DFT results

We ran r²SCAN on hexagonal Zr$_{6}$RuPb$_{2}$ intermetallic (No. 189) and found that its volume is 22.4 Å³ per atom.